{"compound": "ZrO₂–Al₂O₃–HfO₂ glass (56.8 mol% ZrO₂, 18.3 mol% Al₂O₃, 24.9 mol% HfO₂)", "method": "r2SCAN+rVV10", "remark": "a learned potential made the glass; this method failed its lab check; its conductivities tend to be low", "k_AF (T = 100 K) [W/m·K]": 0.425, "k_AF (T = 150 K) [W/m·K]": 0.618, "k_AF (T = 200 K) [W/m·K]": 0.764, "k_AF (T = 250 K) [W/m·K]": 0.870, "k_AF (T = 400 K) [W/m·K]": 1.04, "k_AF (T = 500 K) [W/m·K]": 1.10}
{"compound": "amorphous Ge23Sn14Te32Se31", "method": "r2SCAN+rVV10", "remark": "a learned potential made the glass; this method failed its lab check; its conductivities tend to be low", "k_AF (T = 100 K) [W/m·K]": 0.140, "k_AF (T = 150 K) [W/m·K]": 0.146, "k_AF (T = 200 K) [W/m·K]": 0.149, "k_AF (T = 250 K) [W/m·K]": 0.150, "k_AF (T = 400 K) [W/m·K]": 0.151, "k_AF (T = 500 K) [W/m·K]": 0.151}
{"compound": "GeO₂–Ta₂O₅–ZrO₂–TeO₂ glass (69.8 mol% GeO₂, 18.3 mol% Ta₂O₅, 5.9 mol% ZrO₂, 5.9 mol% TeO₂)", "method": "r2SCAN+rVV10", "remark": "a learned potential made the glass; this method failed its lab check; its conductivities tend to be low", "k_AF (T = 600 K) [W/m·K]": 0.702}
{"compound": "Si₀.₈₁Ca₀.₁₉O₁.₄₅N₀.₂₄ glass", "method": "r2SCAN+rVV10", "remark": "a learned potential made the glass; this method failed its lab check; its conductivities tend to be low", "k_AF (T = 100 K) [W/m·K]": 0.416, "k_AF (T = 150 K) [W/m·K]": 0.590, "k_AF (T = 200 K) [W/m·K]": 0.712, "k_AF (T = 250 K) [W/m·K]": 0.800, "k_AF (T = 400 K) [W/m·K]": 0.956, "k_AF (T = 500 K) [W/m·K]": 1.01}